amorphous In-Ga-O with In:Ga = 2:1, O atom (bonded to 2 In and 1 Ga; 3.65 Å from the defect) at an O vacancy (charge +2; the missing O was bonded to 1 In and 2 Ga; nearest metals Ga at 2.3 Å, Ga at 2.4 Å, In at 2.4 Å, Ga at 3.1 Å and Ga at 3.1 Å)
functional: HSE06 on r²SCAN geometries
remark: such values missed their lab check; a learned potential made the glass; the structure isn't a minimum in HSE06; includes a lasting rearrangement of the glass; the sign means little, as η is near 1
oxygen-17 quadrupolar coupling C_Q: -5.13 MHz

α-cristobalite SiO2(101) with 4.9 single silanols per nm², C atom (in C2H5Cl2HfO2; bonded to 2 H, O and C; one of 2 alike) of the adsorbed product of the step O-HfCl3* + glycol → O-HfCl2(OCH2CH2OH)* + HCl (earlier: HfCl4 binds at O-H and loses Cl as HCl), coverage 0.61 per nm²
functional: HSE06 ΔSCF on r²SCAN+rVV10 geometries
remark: its lab check passed, but had no case like this; the product may have lower forms
binding energy E<sub>b</sub> of the carbon 1s level with respect to the vacuum level of the surface without adsorbates (calibrated to one measured line): 292.60 eV

amorphous In-Ga-Zn-O (In:Ga:Zn = 5:1:3), Ga atom (bonded to 5 O; 2.55 Å from the defect) at an O vacancy (charge +2; the missing O was bonded to 1 Ga and 2 Zn; nearest metals Zn at 2.4 Å, Ga at 2.5 Å, Zn at 2.7 Å, Zn at 3.0 Å and Zn at 3.4 Å)
functional: DFT (r2SCAN)
remark: such values missed their lab check; a learned potential made the glass; includes a lasting rearrangement of the glass
nuclear quadrupole coupling constant C_Q of ⁷¹Ga: 11.5 MHz
EFG tensor asymmetry: 0.58

alpha-Al<sub>2</sub>O<sub>3</sub> in R-3c, No. 167, substitutional Sb on the Al site (Sb<sub>Al</sub>), charge +2, atom: Al with 6 O at 1.80 to 2.10 Å, 2.8 Å from the defect
functional: r²SCAN ΔSCF
remark: such values missed their lab check, which had only other elements
ΔE<sub>B</sub>(Al 2p) relative to the perfect crystal: 1.20 eV
initial-state term of ΔE<sub>B</sub>(Al 2p) (defective minus perfect crystal): 1.20 eV
core-hole screening component of the aluminum 2p XPS chemical shift vs. the defect-free crystal: 0.00 eV

Si2H6 adsorbed on Si-terminated ZrSi2(021) (axes c < a < b)
functional: optB88-vdW//rev-vdW-DF2
remark: the same calculation in rev-vdW-DF2 missed its lab check on binding energies; a pose with a barely broken bond is lower; some starts fell apart, so it may be short-lived
adsorption free energy in the harmonic approximation at 200 °C and 10 Pa: 0.67 eV
adsorption free energy in the harmonic approximation at 300 °C and 10 Pa: 0.91 eV
adsorption free energy in the harmonic approximation at 400 °C and 10 Pa: 1.15 eV

ScAu2In in Fm-3m, r2SCAN structure
functional: r²SCAN + SOC + Boltzmann transport with a constant mean free path
remark: not checked against measurements
three-axis average of the transverse orbital MR at a field-mean free path product of 100 T nm: 1.1 %
three-axis average of the transverse orbital MR at a field-mean free path product of 1000 T nm: 38 %
longitudinal Lorentz-force magnetoresistance Δρ/ρ<sub>0</sub> (three-axis mean, B × mean free path = 100 T nm): 0.55 %
longitudinal Lorentz-force magnetoresistance Δρ/ρ<sub>0</sub> (three-axis mean, B × mean free path = 1000 T nm): 15 %

gaseous ClNO2, name: nitryl chloride
functional: ωB97M-V//ωB97X-D3(BJ)
remark: not checked against measurements; spin-contaminated
VDE (pronounced bond lengthening in the anion): 3.84 eV

H/Si(110) at a coverage of one H on every top-layer Si atom, etch step (*Si)(*SiH)2SiF + HF(g) → (*SiH)2SiF2 + *SiH (HF breaking the Si-Si back bond), 1.25 nm² cell
functional: transition-state theory on RPBE//r²SCAN+rVV10
remark: r2SCAN+rVV10 missed its lab check on barriers
log10 of the forward rate per vacant site (s⁻¹) from the gas at a reactant partial pressure of 1 Torr and 25 °C: -26.6
log10 of the forward rate per vacant site (s⁻¹) from the gas at a reactant partial pressure of 1 Torr and 250 °C: -13.8
log10 of the forward rate per vacant site (s⁻¹) from the gas at a reactant partial pressure of 1 Torr and 600 °C: -6.9

amorphous InGaZnO4, O atom (bonded to 2 In and 2 Zn; 3.25 Å from the defect) at an O vacancy (charge 0; the missing O was bonded to 1 In and 3 Zn; nearest metals Zn at 1.6 Å, In at 1.7 Å, Zn at 1.8 Å, Zn at 2.8 Å and Zn at 3.3 Å)
functional: DFT (r2SCAN)
remark: such values missed their lab check; a learned potential made the glass; includes a lasting rearrangement of the glass
oxygen-17 quadrupolar coupling C_Q: -2.72 MHz
EFG tensor asymmetry: 0.63

adsorbed HCl on an isolated S-deficient MoS<sub>2</sub> monolayer, one out of every 16 upper-face S atoms being absent, coverage 0.72 per nm², intact
functional: ωB97M-V//r²SCAN+rVV10
remark: not checked against measurements
binding energy to the surface (negative if bound): -0.29 eV

ZrO<sub>2</sub>:Sr (6.25 cat%) in the monoclinic P21/c phase with compensating V_O on 3.12% of sites, clamped to the polar phase's (001) plane at 0% biaxial strain, in its own lowest orientation, one quasi-random Zr30Sr2O62 cell
functional: HSE06 on r²SCAN+rVV10 geometries
remark: not checked against measurements
computed energy band gap (counting any defect levels): 4.86 eV

gaseous RuI3, name: ruthenium triiodide
functional: PBE0-D3(BJ)//ωB97X-D3(BJ)
remark: not checked against measurements; probably a little low, as the bonds to iodine come out too short
E(neutral) − E(anion) with both at the neutral equilibrium geometry: 3.02 eV
negative-ion vertical detachment energy: 3.81 eV

amorphous In-Ga-Zn oxide (In:Ga:Zn = 3:1:1), O atom (bonded to 3 In and 1 Ga; 3.84 Å from the defect) at interstitial H (charge -1; as H on metal; nearest metals Ga at 1.6 Å, Ga at 2.1 Å, Ga at 3.1 Å, In at 3.2 Å and In at 3.2 Å)
functional: LAK on r²SCAN geometries
remark: such values missed their lab check; a learned potential made the glass; usually not the lowest form at this charge
oxygen-17 quadrupolar coupling C_Q: -2.89 MHz

Y3Pd2 in R-3, r2SCAN structure
functional: HSE06 + Boltzmann transport with a constant mean free path
remark: the same calculation in r2SCAN missed its lab check; a lower, magnetic state may exist
Hall carrier density at 295 K from the absolute value of the average Hall coefficient: 8.70 ×10²² cm⁻³
Hall-effect mobility at 295 K per nm of carrier mean free path: 0.250 cm²/Vs

OsSi in Pm-3m, No. 221, Os antisite on the Si site (Os<sub>Si</sub>)
functional: DFT (r2SCAN)
defect relaxation volume (108-site supercell): 5.6 Å^3
net atomic charge of antisite Os from Bader analysis: 0.04 e
Os antisite magnetic moment: 0.79 μ_B

amorphous In-Zn-O with In:Zn = 1:1, O atom (neighbours Zn at 1.94 Å (which has 4 O), Zn at 1.97 Å (4 O), In at 2.13 Å (6 O); 2.43 Å from the defect) at an O vacancy (charge +2; the missing O was bonded to 4 In; nearest metals In at 2.1 Å, In at 2.3 Å, In at 2.3 Å, In at 2.6 Å and Zn at 3.0 Å), 1 eV broadening, energy scale calibrated to ZnO's measured peak
functional: LAK with a full core hole on r²SCAN geometries
remark: such values missed their lab check; a learned potential made the glass
O K-edge absorption onset at a cross section of 0.25 Mb: 531.06 eV
intensity-weighted mean energy of the O K-edge absorption (528–548 eV): 538.14 eV
E<sub>peak</sub> (O K-edge XAS, peak 1 of 4): 533.3 eV
O K-edge XAS peak position (peak 2 of 4): 535.3 eV
hν at O K-edge XAS peak 3 of 4: 537.7 eV
energy of the 4th of 4 peaks in the oxygen K-edge X-ray absorption spectrum: 543.1 eV